First-principles data

Calculations on the reaction TiCp(NH)* + H* → Ti(NH)* + CpH* on N/Ti-terminated TiN(100) with RPBE//rev-vdW-DF2 (remark: only an estimate, as no saddle converged) yield an Ea relative to separately adsorbed reactants of 2.45 eV.

With RPBE//rev-vdW-DF2, we obtain for the step in which adsorbed CHCHCCHO and adsorbed O react to give adsorbed CHCHCCO and adsorbed OH on Cu(111) an Ea relative to separately adsorbed reactants of 1.49 eV.